Task: estimate the r2SCAN result for F_O in amorphous In-Ga-Zn-O (In:Ga:Zn = 3:1:2) (+1 charge state, F as fluoride coordinated to one Ga (2.02 Å) and two In (2.21, 2.59 Å)) (remark: a learned potential made the glass).
Answer: highest harmonic wavenumber of the defect's atoms, with the host held 360 cm-1 and Bader charge of that F -0.80 e

Q: What does r²SCAN+rVV10 give for the band of the symmetric Ti-O stretch of O bonded to three Ti (mixed with the motion of the slab's own bonds; the 3rd highest in wavenumber of 3 such; 2 modes per cell) on TiN(111), with a full layer of O in the places of the next N (A_cell = 0.9 nm²) (remark: an idealized termination; less sure, as it couples to atoms that were held)?
A: The share of the named motion in the band is 52 %.

Q: What does r²SCAN+rVV10 give for monolayer GeS in the SnS structure (in a form with no polar shift, on its own relaxed lattice) (remark: not checked against measurements)?
A: The energy relative to the polar form is 250.13 meV per 4-atom cell.

Task: estimate the LDA result for wurtzite GaN doped with 16.7% Gd on the cation sites (zero pressure, one Ga40Gd8N48 SQS, single-domain state) (remark: not checked against measurements).
Answer: piezoelectric constant e33 1.27 C/m², piezoelectric constant e31 -0.59 C/m², piezoelectric constant e15 -0.36 C/m² and piezoelectric constant e31,f of a clamped film -1.10 C/m²

Q: What does r2SCAN give for H_i in amorphous InGaZnO4 (q = -1, H–In = 1.73 Å, H–Ga = 1.89 Å, nearest O at 2.35 Å from H) (remark: a learned potential made the glass; this method's wavenumbers just missed their lab check)?
A: The highest harmonic wavenumber of H is 1886 cm-1 and the Bader charge of H is -0.40 e.

Task: estimate the r2SCAN result for LuNiP [P63/mmc] (r2SCAN structure).
Answer: mean Fermi velocity 5.17 ×10⁵ m/s

Task: estimate the transition-state theory on r²SCAN+rVV10 result for the reaction [S]* + SiH2I2 → I* + [S]SiH2I* at a full inhibitor layer of butanethiol (bound by BuSH → C4H9* + S* + ½ H2; 2.7 per nm²) on bare W(110) (1.48 nm² cell, gas at 10 Pa) (remark: not checked against measurements; the product can fall back, so it assumes a further step that takes 1 s; with estimated vibrations).
Answer: log10 of the net rate per site in s⁻¹, ignoring competing reactions (250 °C) -11.0, log10 of the net rate per site in s⁻¹, ignoring competing reactions (400 °C) -11.6 and log10 of the net rate per site in s⁻¹, ignoring competing reactions (550 °C) -11.9

Q: What does RPBE on r²SCAN geometries give for Cu at an Zr site in a-ZrB2 (mean across local environments, one per site) (remark: not checked against measurements; a learned potential made the glass; some hops differ from the host atom's; sites were chosen for an easy hop of the host's atom)?
A: The binding energy to a neighbouring Zr vacancy (positive if they attract) is 0.20 eV.

Q: What does r2SCAN give for a peroxide defect formed by hole self-trapping (charge state +2) in amorphous In-Ga-Zn-O (In:Ga:Zn = 5:1:6) (on atoms within a few Å of an O site at the top of the valence band, originally bonded to Ga at 1.88 Å, Zn at 2.00 Å, In at 2.15 Å, Zn at 2.17 Å, Fermi level at the conduction band minimum, against the perfect film) (remark: a learned potential made the glass; not checked against measurements, and a related check on crystals missed; one site in one model; includes a lasting rearrangement of the glass; the holes would rather be in the valence band)?
A: The formation energy (charge +2) is 2.25 eV.

Q: What does ωB97M-V/SMD//B3LYP-D4 give for the aqueous-phase reaction between H2O2 and Sn(OH)3(OIn(OH)2(H2O)) producing Sn(OH)3(OOH) and In(OH)3(H2O) (un-ionized molecules at 1 M in pure water, without explicit solvation) (remark: checked against only a few measurements)?
A: The Gibbs energy of reaction at 25 °C is 19.0 kJ/mol and the electronic energy of reaction is 42.2 kJ/mol.

Q: What does PBEsol + Landauer transport give for the hcp Ru(0001) / 7.3 O atoms per nm² / CsCl-type NiAl(110) junction (stacking listed from the bottom, 13:7 coincidence supercell, up to 1.1% strain, close-packed rows aligned) (remark: the same calculation in r2SCAN missed its lab check on sharp joins of pure metals; an idealized interface; a lower structure may exist)?
A: The specific resistance is 1.83 fΩ m², the mean electron reflection probability (incident from the lower Ru) is 77.2 %, the mean electron reflection probability (incident from the upper NiAl) is 63.0 % and the Landauer conductance per area is 0.3825 ×10¹⁵ S/m².

Task: estimate the r²SCAN ΔSCF result for a Zn atom (with a share of the trapped electrons; neighbours O at 1.96, 2.05 and 2.07 Å; nearest metal In at 2.67 Å; 2.99 Å from the defect) at interstitial H (charge -1; as a hydroxyl; nearest metals Ga at 2.4 Å, Zn at 2.6 Å, In at 2.9 Å, Zn at 3.0 Å and Zn at 3.0 Å) in amorphous mixed oxide of indium, gallium and zinc in the atomic proportions 1:3:2 (remark: not checked against measurements; a learned potential made the glass; metals trap two of the electrons, and in HSE06 such forms are almost never as stable as charge +1; includes a lasting rearrangement of the glass; without the cell's charged background, about 0.2 eV higher per unit of positive charge).
Answer: core-level Zn 2p binding-energy shift (relative to its element's mean in the defect-free film) 0.17 eV

Q: What does r²SCAN+rVV10 give for the band of the O-H stretch of hydrogen-bonded OH bonded to Hf and Si (one mode per cell) at the reacting site before the step O-HfCl3* + NH3 → O-HfCl2(NH2)* + HCl (earlier: HfCl4 binds at O-H and loses Cl as HCl) on OH-terminated α-cristobalite SiO2(101) with 4.9 single Si-OH groups per nm² (A_cell = 1.6 nm²) (remark: such values missed their lab check in r2SCAN+rVV10)?
A: The harmonic wavenumber is 3537 cm-1 and the harmonic wavenumber with D in place of H is 2576 cm-1.

Q: What does ωB97M-V//ωB97X-D3(BJ) give for the gas-phase dissociative electron attachment e⁻ + GeMe2(OMe) → GeMe2 + OCH3⁻ (remark: not checked against measurements; a structure keeps a stray imaginary mode)?
A: The thermochemical threshold energy at 0 K is 1.10 eV.

Task: estimate the CCSD(T)//ωB97X-D3(BJ) result for the gas-phase EI fragmentation pathway TaCl2(OH) + e⁻ → TaCl(OH) + Cl⁺ + 2e⁻ (remark: not checked against measurements; a ground state's spin is unsure).
Answer: thermochemical threshold energy at 0 K 17.78 eV

Task: estimate the ωB97M(2)//PBE0-D3(BJ) result for the gas-phase reaction Zn(N(CH3)2)(C2H5) → Zn(C2H5) + N(CH3)2 (remark: not checked against measurements).
Answer: reaction enthalpy at 298 K 295.6 kJ/mol